First-principles data

HSE06 hybrid DFT gives a MIM capacitor stack with an amorphous Al2O3 dielectric and W(110) electrodes (interface no. 1) (remark: one small model of the interface; this method failed its lab check on electron barriers) a hole Schottky barrier height at the metal/oxide interface of 3.97 eV. r2SCAN meta-GGA gives a stack of orthorhombic Hf0.5Zr0.5O2 between W(001) electrodes with 6.0 more O per nm² (interface no. 1) (remark: one small model of the interface; the same calculation in HSE06 failed its lab check on electron barriers) a hole Schottky barrier height at the metal/oxide interface of 3.21 eV. LAK predicts that a stack of monoclinic HfO2(001) between TiN(111) electrodes (interface no. 2) (remark: one small model of the interface; the same calculation in HSE06 failed its lab check on electron barriers) has a hole Schottky barrier height at the metal/oxide interface of 3.76 eV. r2SCAN meta-GGA predicts that a MIM capacitor stack with an amorphous HfO2 dielectric and Pt(111) electrodes (interface no. 2) (remark: one small model of the interface; the same calculation in HSE06 failed its lab check on electron barriers) has a hole Schottky barrier height at the metal/oxide interface of 1.56 eV.